{"compound": "MgCdZn3Te5", "space_group": "R3m", "system": "(11-20) surface, 8.8 Å film", "method": "r²SCAN", "calculated band gap Eg [eV]": 2.30}
{"compound": "CdPbS2", "space_group": "C2/m", "method": "PET-OMat-S (machine-learned potential)", "bulk modulus B [GPa]": 58}
{"compound": "Sc₃SiSe₂", "space_group": "Immm, orthorhombic", "system": "sulfur atom occupying a selenium lattice site, 10% S-doped", "method": "r²SCAN", "lattice parameter a [Å]": 3.848, "b lattice parameter [Å]": 5.432, "c lattice constant [Å]": 11.67, "average distance from the dopant site to its 6 nearest neighbors [Å]": 2.698, "change in cell volume per atom [%]": -0.850}
{"compound": "B2 WMo", "system": "niobium atom occupying a tungsten lattice site, 12.5% Nb-doped", "method": "r²SCAN+rVV10", "density of states within about 0.4 eV of the Fermi energy [states/eV per atom]": 0.474}
{"compound": "Zr2Ti3Ni2", "space_group": "C2/m", "method": "PET-OMat-S (machine-learned potential)", "volume [Å^3/atom]": 17.2}
{"compound": "Y₅Ta₂O₁₂", "space_group": "C2/m, monoclinic", "method": "MACE-MPA-0 (machine-learned potential)", "bulk modulus B [GPa]": 146}
{"compound": "HfNb2Al2", "space_group": "P4/mbm", "system": "Si substituting for Al, 1 in 12", "method": "r²SCAN+rVV10", "energy of substitution [eV]": -1.40}
{"compound": "NiAg₂Cu₄", "space_group": "I4mm, tetragonal", "method": "r²SCAN", "calculated band gap Eg [eV]": 0.00}
{"compound": "SrZn", "space_group": "Pnma", "system": "(001) surface, 9.3 Å film", "method": "r²SCAN+D3(BJ)-ATM", "WF [eV]": 2.65}
{"compound": "(110)-oriented BeOsSi surface", "space_group": "I4mm, tetragonal", "system": "10.5 Å thick layer", "method": "HSE03", "remark": "doubtful: it includes the strain energy of another functional's geometry", "surface energy per unit area [J/m2]": 2.52}
{"compound": "V₃S₂", "system": "2D sheet", "method": "HSE06", "density of states within about 0.4 eV of the Fermi energy [states/eV per atom]": 0.544}
{"compound": "Zr₅SnSb₂", "space_group": "C2/c, monoclinic", "system": "neutral vacant zirconium site (site 1 of 3), 32-atom supercell", "method": "PBEsol", "density of states within about 0.4 eV of the Fermi energy [states/eV per atom]": 0.771}
{"compound": "RhAgF₆", "space_group": "R-3, rhombohedral", "system": "copper atom occupying a silver lattice site, 1 of 4 replaced", "method": "vdW-DF2", "density of states within about 0.4 eV of the Fermi energy [states/eV per atom]": 0.726, "spin polarisation in the vicinity of the Fermi level [%]": -29.17, "total magnetic moment per cell [μB]": 5.358, "maximum site-projected spin moment [μB]": 0.765}
{"compound": "FePtPdCu", "space_group": "I-4m2, tetragonal", "system": "neutral copper-on-iron antisite, 32-atom host supercell, chemical potentials taken from the elemental phases", "method": "r²SCAN", "formation energy E_f [eV]": 0.43}
{"compound": "MgY₃Pd₂CuAl₂", "space_group": "Amm2, orthorhombic", "method": "HSE06", "density of states within about 0.4 eV of the Fermi energy [states/eV per atom]": 0.508}
{"compound": "MnFe₃", "space_group": "P4/mmm, tetragonal", "method": "v2-sregTM", "density of states within about 0.4 eV of the Fermi energy [states/eV per atom]": 0.824, "spin polarisation in the vicinity of the Fermi level [%]": 34.14, "maximum site-projected spin moment [μB]": 2.339}
{"compound": "MgMn₂Rh₃", "space_group": "P4/mmm, tetragonal", "system": "cadmium atom occupying a magnesium lattice site, 1 of 4 replaced", "method": "HSE06", "remark": "doubtful", "total magnetic moment per cell [μB]": 37.6}
{"compound": "Lu₂Cu₂Co₂As₃P", "space_group": "C2, monoclinic", "method": "r²SCAN", "density of states within about 0.4 eV of the Fermi energy [states/eV per atom]": 0.389}
{"compound": "Ca₃Ni₂Ga₃", "space_group": "P-1, triclinic", "system": "neutral vacant calcium site (14-fold site), 32-atom supercell", "method": "LDA", "density of states within about 0.4 eV of the Fermi energy [states/eV per atom]": 0.582}
{"compound": "La₅Ga₂Sn", "space_group": "I4/mcm, tetragonal", "system": "neutral vacant lanthanum site (14-fold site), 32-atom supercell", "method": "r²SCAN", "density of states within about 0.4 eV of the Fermi energy [states/eV per atom]": 0.997}
{"compound": "(11-20)-oriented Sc₂AuGa₃ surface", "space_group": "P3m1, trigonal", "system": "8.6 Å thick layer", "method": "r²SCAN", "surface energy per unit area [J/m2]": 1.47}
{"compound": "K₃VO₈", "space_group": "I-42m, tetragonal", "system": "titanium atom occupying a vanadium lattice site, 1 of 4 replaced", "method": "HSE06", "calculated occupied-unoccupied gap [eV]": 0.588, "total magnetic moment per cell [μB]": 1, "maximum site-projected spin moment [μB]": 0.129}
{"compound": "(11-20)-oriented PtPd surface", "space_group": "P-6m2, hexagonal", "system": "4.1 Å thick layer", "method": "HSE12", "WF [eV]": 4.52}
{"compound": "Co3Zn", "space_group": "R-3m", "method": "PBEsol", "remark": "without LO-TO splitting", "highest phonon wavenumber at q = 0 (without LO–TO splitting) [cm⁻¹]": 304}
{"compound": "LaNiN", "space_group": "P4₂/mmc, tetragonal", "method": "r²SCAN", "density of states within about 0.4 eV of the Fermi energy [states/eV per atom]": 0.472}
{"compound": "Sc4HfTiO10", "space_group": "Cm", "system": "neutral Ti-on-Sc antisite (site 2 of 4), 48-atom cell, from the pure elements", "method": "r²SCAN", "formation energy E_f [eV]": 1.97}
{"compound": "MgLa2Sn9", "space_group": "P4/mmm", "method": "LDA", "density of states within about 0.4 eV of the Fermi energy [states/eV per atom]": 0.523}
{"compound": "AlSb", "space_group": "Cmcm", "method": "SOGGA", "density of states within about 0.4 eV of the Fermi energy [states/eV per atom]": 0.310}
{"compound": "Pb3SnSe3Te", "space_group": "Amm2", "system": "neutral Pb-on-Sn antisite, 32-atom cell", "method": "r²SCAN", "average outward movement of the atoms coordinating the defect site [Å]": 0.044, "maximum host-atom displacement [Å]": 0.049}
{"compound": "Ti₃Ge", "space_group": "I4/mmm, tetragonal", "system": "bismuth atom occupying a germanium lattice site, 1 of 9 replaced", "method": "r²SCAN", "density of states within about 0.4 eV of the Fermi energy [states/eV per atom]": 1.036}
{"compound": "Ba₃Ti₂MnO₉", "space_group": "P-3m1, trigonal", "method": "DD-r²SCANH", "maximum site-projected spin moment [μB]": 2.866}
{"compound": "CrMnAl2", "space_group": "P4mm", "system": "(110) surface, 10.2 Å film", "method": "PET-OMat-S (machine-learned potential)", "surface energy per unit area [J/m2]": 1.79}